{"compound": "diamond cubic Si", "system": "substitutional gallium neighboring substitutional gold (Ga_Si–Au_Si), charge 0, spin 1, about C3v symmetry, nucleus: Si with 4 Si at 2.36 to 2.37 Å, 5.82 Å from the atom with the most spin, mean of 3 alike", "method": "r2SCAN on HSE06 geometries", "remark": "the ground state is unsure; the isotropic part lacks core polarization", "Si-29 contact hyperfine constant [MHz]": -6.62, "²⁹Si anisotropic hyperfine parameter b (with A∥ = a + 2b) [MHz]": -1.45}
{"compound": "4H-SiC", "system": "vanadium dopant on a silicon site, 4H polytype, charge -1, spin 1, on the quasi-cubic site of Si, about C3v symmetry, nucleus: Si with 4 C at 1.88 to 1.90 Å, 4.39 Å from the atom with the most spin, mean of 3 alike", "method": "r2SCAN on HSE06 geometries", "remark": "the isotropic part lacks core polarization", "Si-29 contact hyperfine constant [MHz]": -1.09, "²⁹Si anisotropic hyperfine parameter b (with A∥ = a + 2b) [MHz]": -0.17}